{"formula": "YRh4B4", "sg": "P42/n", "xc": "r2SCAN", "interband ε2 averaged over 800–2500 nm": 29}
{"formula": "SrPt2B2C", "sg": "I4/mmm", "xc": "r2SCAN", "interband ε2 averaged over 800–2500 nm": 17}
{"formula": "AmOI", "sg": "P4/nmm", "xc": "r2SCAN+rVV10", "interband ε2 averaged over 800–2500 nm": 3.0}
{"formula": "Ti2NbNi2", "sg": "P4/mbm", "xc": "r2SCAN", "interband ε2 averaged over 800–2500 nm": 55}
{"formula": "La2RuIn", "sg": "Cmcm", "xc": "r2SCAN", "interband ε2 averaged over 800–2500 nm": 28}
{"formula": "MgZr6Sb2", "sg": "P-62m", "xc": "r2SCAN", "interband ε2 averaged over 800–2500 nm": 30}
{"formula": "LaPd4Cu2", "sg": "I4/mmm", "xc": "r2SCAN", "interband ε2 averaged over 800–2500 nm": 36}
{"formula": "Zr4RuRh3", "sg": "P4/mmm", "xc": "r2SCAN", "interband ε2 averaged over 800–2500 nm": 27}
{"formula": "AgAuZn2", "sg": "Cm", "xc": "r2SCAN", "interband ε2 averaged over 800–2500 nm": 28}
{"formula": "YAgAu", "sg": "Cmcm", "xc": "r2SCAN", "interband ε2 averaged over 800–2500 nm": 13}
{"formula": "Y2Cu3Al5", "sg": "Ibam", "xc": "r2SCAN", "interband ε2 averaged over 800–2500 nm": 32}
{"formula": "Ti2PbC", "sg": "P63/mmc", "xc": "r2SCAN", "interband ε2 averaged over 800–2500 nm": 26}
{"formula": "MgRh2Ir", "sg": "Imm2", "xc": "r2SCAN", "interband ε2 averaged over 800–2500 nm": 59}
{"formula": "Ti8FeCo2", "sg": "C2/m", "xc": "r2SCAN", "interband ε2 averaged over 800–2500 nm": 38}
{"formula": "Sc2Pd5Sn", "sg": "Pbam", "xc": "r2SCAN", "interband ε2 averaged over 800–2500 nm": 29}
{"formula": "BaAg2Ge2", "sg": "I4/mmm", "xc": "r2SCAN", "interband ε2 averaged over 800–2500 nm": 12}
{"formula": "Sc2ZrPt9", "sg": "P4/mmm", "xc": "r2SCAN", "interband ε2 averaged over 800–2500 nm": 19}
{"formula": "Ti2TaRu", "sg": "P4/mmm", "xc": "r2SCAN", "interband ε2 averaged over 800–2500 nm": 33}
{"formula": "TiAs2Te6", "sg": "C2/m", "xc": "r2SCAN+rVV10", "interband ε2 averaged over 800–2500 nm": 30}
{"formula": "La3Pt2Sn4", "sg": "C2/m", "xc": "r2SCAN", "interband ε2 averaged over 800–2500 nm": 27}
{"formula": "ordered TaGa1.5Al1.5", "sg": "P-4m2", "xc": "r2SCAN", "interband ε2 averaged over 800–2500 nm": 10}
{"formula": "Pd9Al2Sb", "sg": "P4/mmm", "xc": "r2SCAN", "interband ε2 averaged over 800–2500 nm": 42}
{"formula": "HfNbAs2Te2", "sg": "Imm2", "xc": "r2SCAN", "interband ε2 averaged over 800–2500 nm": 9.9}
{"formula": "Ca2PdAuN", "sg": "P4/mmm", "xc": "r2SCAN", "interband ε2 averaged over 800–2500 nm": 13}
{"formula": "Ca2Pt3AgZn4", "sg": "P-4m2", "xc": "r2SCAN", "interband ε2 averaged over 800–2500 nm": 47}
{"formula": "V2CrFe", "sg": "P4/mmm", "xc": "r2SCAN", "interband ε2 averaged over 800–2500 nm": 32}
{"formula": "Y2Se", "sg": "Cmcm", "xc": "r2SCAN+rVV10", "interband ε2 averaged over 800–2500 nm": 14}
{"formula": "ScRuIn2", "sg": "Cmcm", "xc": "r2SCAN", "interband ε2 averaged over 800–2500 nm": 24}
{"formula": "LaRh2Zn2B", "sg": "P4/mmm", "xc": "r2SCAN", "interband ε2 averaged over 800–2500 nm": 33}
{"formula": "Ti2NiGa3", "sg": "Pmm2", "xc": "r2SCAN", "interband ε2 averaged over 800–2500 nm": 41}
{"formula": "Y6Si2SeS3", "sg": "C2/m", "xc": "r2SCAN", "interband ε2 averaged over 800–2500 nm": 7.8}
{"formula": "Y6RhP2S3", "sg": "C2/m", "xc": "r2SCAN", "interband ε2 averaged over 800–2500 nm": 19}